First-principles data

With r²SCAN, we obtain for an In atom (bonded to 6 O; 2.78 Å from the defect) at interstitial H (charge +1; as a hydroxyl; nearest metals Zn at 2.3 Å, Ga at 2.4 Å, In at 2.5 Å, In at 2.8 Å and Zn at 3.0 Å) in amorphous InGaZnO4 (cooled at 3 K/ps) (remark: not checked against measurements; a learned potential made the glass; includes a lasting rearrangement of the glass; without the cell's charged background, about 0.2 eV higher per unit of positive charge; with the core hole its sign may differ) an initial-state In 1s core-level binding energy shift relative to the In average in the defect-free film of 0.15 eV and an initial-state contribution to the In 1s binding energy shift, referenced to the same atom with no defect present of -0.08 eV. With r²SCAN, we obtain for an In atom (bonded to 5 O; to 6 O without the defect; 2.04 Å from the defect) at an O vacancy (charge +2; the missing O was bonded to 2 In, 1 Ga and 1 Zn; nearest metals In at 2.0 Å, Zn at 2.3 Å, Ga at 2.3 Å, In at 2.7 Å and In at 3.4 Å) in amorphous In-Ga-Zn oxide (In:Ga:Zn = 4:2:3) (remark: not checked against measurements; a learned potential made the glass; the structure isn't a minimum in HSE06; without the cell's charged background, about 0.2 eV higher per unit of positive charge; with the core hole its sign may differ) an initial-state In 1s core-level binding energy shift relative to the In average in the defect-free film of 0.30 eV and an initial-state contribution to the In 1s binding energy shift, referenced to the same atom with no defect present of 0.53 eV. Calculations on an In atom (bonded to 5 O; 2.64 Å from the defect) at an O vacancy holding one H (charge -1; as H on metal; the missing O was bonded to 1 In, 1 Ga and 1 Zn; nearest metals In at 2.2 Å, In at 2.6 Å, Ga at 3.3 Å, Zn at 3.6 Å and Ga at 3.8 Å) in a-InGaZnO (In:Ga:Zn = 2:1:1) with r²SCAN (remark: not checked against measurements; a learned potential made the glass; it may ionize in a larger cell; metals trap two of the electrons, and in HSE06 such forms are almost never as stable as charge +1; includes a lasting rearrangement of the glass; without the cell's charged background, about 0.2 eV higher per unit of positive charge; with the core hole its sign may differ) yield an initial-state In 1s core-level binding energy shift relative to the In average in the defect-free film of 0.06 eV and an initial-state contribution to the In 1s binding energy shift, referenced to the same atom with no defect present of 0.27 eV. Calculations on an In atom (bonded to 6 O; 2.53 Å from the defect) at interstitial H (charge -1; as a hydroxyl; nearest metals Ga at 2.4 Å, In at 2.5 Å, Ga at 2.8 Å, Ga at 2.9 Å and In at 3.0 Å) in a-InGaZnO (In:Ga:Zn = 1:2:1) with r²SCAN (remark: not checked against measurements; a learned potential made the glass; it may ionize in a larger cell; metals trap two of the electrons, and in HSE06 such forms are almost never as stable as charge +1; includes a lasting rearrangement of the glass; without the cell's charged background, about 0.2 eV higher per unit of positive charge; with the core hole its sign may differ) yield an initial-state In 1s core-level binding energy shift relative to the In average in the defect-free film of -0.17 eV and an initial-state contribution to the In 1s binding energy shift, referenced to the same atom with no defect present of -0.13 eV. With r²SCAN, we obtain for an In atom (bonded to 4 O; to 5 O without the defect; 2.98 Å from the defect) at an O vacancy (charge 0; the missing O was bonded to 2 In, 1 Ga and 1 Zn; nearest metals Zn at 1.7 Å, Ga at 1.7 Å, In at 2.6 Å, In at 3.0 Å and In at 3.7 Å) in a-InGaZnO (In:Ga:Zn = 3:2:1) (remark: not checked against measurements; a learned potential made the glass; with the core hole its sign may differ) an initial-state In 1s core-level binding energy shift relative to the In average in the defect-free film of 0.02 eV and an initial-state contribution to the In 1s binding energy shift, referenced to the same atom with no defect present of -0.09 eV.